| compound | space group | system | functional | remark | result |
|---|---|---|---|---|---|
| CNSiTi4 | Cmc21 | - | GGA-PBEsol | - | cell volume per atom 12 Å^3/atom |
| CuGaZr | Pnma | (0 1 0) facet, d_slab = 4.1 Å | HSE | doubtful: it includes the strain energy of another functional's geometry | surface energy γ 1.7 J/m² |
| AgCu5Ni2 | Pmm2 | (1 1 0) facet, d_slab = 6.2 Å | GGA-PBEsol | - | electronic DOS in a window of about ±0.2 eV centered on the Fermi energy 0.594 states/eV per atom |
| HfZr4Zn | P4/mmm | (101) surface, 12.2 Å film | r²SCAN | - | average nearest-neighbor distance 2.999 Å; vertical distance between the film's topmost and bottommost nuclei 11.15 Å; shortest interatomic contact 2.889 Å |
| IrSn2 | Fm-3m | (311) surface, 5.7 Å film | WC | doubtful: it includes the strain energy of another functional's geometry | surface energy γ 1.3 J/m² |
| Pd4Pt5 | I4/mmm | - | PBEsol+DMFT | - | computed VBM–CBM gap 0.0 eV |
| Sr5Mg | R32 | (10-10) surface, 6.0 Å film | GGA-PBEsol | - | average nearest-neighbor distance 3.555 Å; vertical distance between the film's topmost and bottommost nuclei 5.808 Å; shortest interatomic contact 3.374 Å |
| Fe2GaO9Sr3 | P-3m1 | - | r²SCAN | doubtful | spin polarization near E_F 58.94 % |